monoclinic Cu2Ga2SSe3 [C2, no. 5] was studied in HSE06, where its computed band gap equals 1.6 eV. Measurements on CuGaS0.5Se1.5 (alloy, I-42d) find an optical gap of 1.67 eV (absorption).

Within GW (G0W0 from r2SCAN), monoclinic Pb3Zn2STe4 [Cm, no. 8] is found to have a computed band gap of 1.2 eV.

tetragonal LaAgMgGa4 [P4/mmm, no. 123] was studied in HSE06, where its computed band gap equals 0.0 eV.

rhombohedral Tl2Ga2AlSb5 [R3m, no. 160] was studied in AM05, where its computed band gap equals 0.0 eV.

Within r²SCAN, triclinic CuAl7 [P-1, no. 2] (in the AgAl7 lattice) is found to have a computed band gap of 0.0 eV.

Within HSE06, monoclinic CdSnZn2Te4 [C2/m, no. 12] is found to have a computed band gap of 0.0 eV.

trigonal Ag3In2 [P-3m1, no. 164] was studied in HSE06, where its computed band gap equals 0.0 eV.

Within LDA, monoclinic Ga2Te3 [C2/m, no. 12] is found to have a computed band gap of 0.0 eV. When Ga2Te3 (F-43m) is measured, the band gap is 1.1 eV (298 K).